Simulation summary

## HfFe6Ge6-type LuV$_6$Sn$_6$
r2SCAN meta-GGA results
ε$_2$ at 0.5 eV excluding the intraband (Drude) term: 77
ε$_2$ at 0.75 eV excluding the intraband (Drude) term: 43
ε$_2$ at 1 eV excluding the intraband (Drude) term: 39
ε$_2$ at 1.25 eV excluding the intraband (Drude) term: 28
ε$_2$ at 1.5 eV excluding the intraband (Drude) term: 22
ε$_2$ at 2 eV excluding the intraband (Drude) term: 16